1. diamond-cubic Ge (Fd-3m), Bi on Ge's site next to Bi on Ge's site, at the measured lattice, charge 0, atom: Bi with 6 Ge at 2.66 to 3.21 Å and 1 Bi at 3.30 Å, part of the defect: HSE06 ΔSCF on r2SCAN geometries (remark: such values missed their lab check, which had only other elements; one k-point can split like atoms by about 0.3 eV; the frozen core may make Bi's shifts too large) Bi 4f binding energy minus that of bismuth substituting for germanium in charge state +1 -0.85 eV